Simulation summary

[HSE06 on r2SCAN geometries] amorphous phase of InGaZnO₄ (3 K/ps quench), Zn atom (neighbours O at 1.98, 1.99, 2.02 and 2.09 Å; H at 1.77 Å; nearest metal In at 2.97 Å; 1.77 Å from the defect) at interstitial H (charge 0; as H on metal; nearest metals Zn at 1.8 Å, Ga at 2.1 Å, Ga at 2.4 Å, Ga at 2.6 Å and Ga at 3.3 Å) (remark: a learned potential made the glass; the structure isn't a minimum in HSE06; the isotropic part lacks core polarization; this form is never the stable one in HSE06): A_iso(⁶⁷Zn) = -33.8 MHz, ⁶⁷Zn hyperfine principal value (smallest in magnitude) = -18.4 MHz, ⁶⁷Zn hyperfine principal value (intermediate in magnitude) = -39.7 MHz, zinc-67 principal hyperfine parameter A of largest magnitude = -43.3 MHz